amorphous HfO₂ bearing 6.7 fluorine atoms per square nanometer, full inhibitor layer of (dimethylamino)trimethylsilane (bound by SiMe3(NMe2) + F* → C2H6N* + SiC3H9F), supercell area 1.19 nm², surface density 2.5 molecules per nm²
functional: optB88-vdW//r2SCAN+rVV10
remark: r2SCAN+rVV10 missed its lab check on layers' densities and losses; another form might fill its gaps; one patch of a glass that a learned potential made; the slab has a lower form; this layer may not form
mean reaction energy per molecule: -0.19 eV
reaction energy of putting back the most weakly held molecule: -0.08 eV

a-Al₂O₃ slab with 7.2 surface OH per nm², full inhibitor layer of isopropanol (bound by iPrOH + OH* → C3H7O* + H2O), supercell area 1.11 nm², surface density 3.6 molecules per nm²
functional: r2SCAN+rVV10
remark: this method missed its lab check on layers' densities and losses; one patch of a glass that a learned potential made; the slab has a lower form
mean reaction energy per molecule: -0.21 eV
reaction energy of putting back the most weakly held molecule: -0.12 eV

bare Mo(110) slab, full inhibitor layer of methanesulfonic acid (bound by MeSO3H → CH3SO3* + ½ H2), supercell area 1.54 nm², surface density 5.9 molecules per nm²
functional: r2SCAN+rVV10
remark: this method missed its lab check on layers' densities and losses
mean reaction energy per molecule: -2.50 eV
reaction energy of putting back the most weakly held molecule: -1.67 eV

hydroxylated m-ZrO₂(-111) with 4.5 × 10¹⁴ bridging OH/cm², full inhibitor layer of bis(dimethylamino)dimethylsilane (bound by SiMe2(NMe2)2 + H* → SiC4H12N* + C2H7N), supercell area 1.33 nm², surface density 2.3 molecules per nm²
functional: rev-vdW-DF2//r2SCAN+rVV10
remark: r2SCAN+rVV10 missed its lab check on layers' densities and losses
mean reaction energy per molecule: -1.41 eV
reaction energy of putting back the most weakly held molecule: -1.31 eV